{"formula": "4H-SiC", "sg": "P6_3mc, #186", "case": "complex of phosphorus substituting for silicon and interstitial fluorine (P_Si–F_i), 4H polytype, charge +1, spin 1/2, on the quasi-cubic site of Si, about C1 symmetry, nucleus: F with 1 Si at 1.64 Å, part of the defect, 2.02 Å from the atom with the most spin", "xc": "r2SCAN on HSE06 geometries", "remark": "this charge is never the stable one", "N↑ − N↓ in the atom's Voronoi cell [electrons]": 0.087}
{"formula": "a (111) superlattice of perovskite SrTiO3 and BaZrO3", "case": "1 and 1 cation planes in turn, stress-free, space group I-4, pseudocubic axes a ≤ b ≤ c, single domain at 0 K and fixed strain", "xc": "r2SCAN+rVV10 with PBEsol's Born charges and ε∞", "remark": "this method missed its lab check; its symmetry isn't settled; omits the quantum motion that keeps real SrTiO3 non-polar", "out-of-plane dielectric constant between fields of ±1 MV/cm": 95.0, "field-induced polarisation at E = 1 MV/cm out of plane, stiffer polarity [μC/cm2]": 8.28, "electrostatic energy density at a field of 1 MV/cm normal to the layers (stiffer sense) [J/cm³]": 3.95, "ΔP at 1 MV/cm normal to the layers, softer sense [μC/cm2]": 8.36, "stored energy density at 1 MV/cm, cross-plane, in the softer sense [J/cm³]": 4.03}